DFT results

According to transition-state theory on rev-vdW-DF2//r²SCAN+rVV10, the reaction MoOF4 → MoOF3* + F* (opening one of the surface's Si-Si bonds) on H-terminated Si(100)-(2×1), one H per surface dimer atom (1.18 nm² cell, gas at 10 Pa) (remark: this method missed its lab check on sticking probabilities; a lower path may exist; a spin crossing wasn't calculated; a structure isn't fully relaxed; an electron probably moves on adsorption; with estimated vibrations) has a log10[k(250 °C)/s⁻¹] for the adsorbed precursor state reacting of 0.8. At the transition-state theory on optB88-vdW//r²SCAN+rVV10 level, the reaction O-[C8H11O2Si]* + MoCl5 → O-MoCl4* + [C8H11O2Si]Cl at a full inhibitor layer of trimethoxy(phenyl)silane (bound by SiPh(OMe)3 + H* → SiC8H11O2* + CH4O; 2.1 per nm²) on amorphous SiO2 with 4.1 OH/nm² (1.45 nm² cell, gas at 10 Pa) (remark: not checked against measurements; an unconfirmed saddle; one patch of a glass that a learned potential made; the slab has a lower form; with estimated vibrations) shows a log10[k(400 °C)/s⁻¹] for the adsorbed precursor state reacting of -4.4.